Simulation summary

formula & symmetry & functional & result \\
\hline
Y2Pt6P & R-3m & r²SCAN & permittivity at 633 nm (ε1) -4.2; permittivity at 633 nm (ε2) 24 \\
HfZrPd2Sn2 & Pm & r²SCAN & hole mass (along b) 0.70 m_e; hole mass (at 17° from [10−1]) 0.71 m_e; hole mass (at 6° from [101]) 0.73 m_e \\